DFT results

When AlNO2Si in Cc is calculated with r2SCAN, averaged at 300 K, over all directions, the mean hole effective mass mh* is 5.69 mₑ. We ran r2SCAN, averaged at 300 K, over all directions on AlGeH4NO4 in Pna2_1 and found that its mean hole effective mass mh* is 6.56 mₑ. When ordered Mg0.2Zn0.8O in Cmc2_1 is calculated with r2SCAN, averaged at 300 K, over all directions, the mean hole effective mass mh* is 2.53 mₑ. When α-PbO in P4/nmm is calculated with r2SCAN+rVV10, averaged at 300 K, the mean hole effective mass mh* is 1.99 mₑ.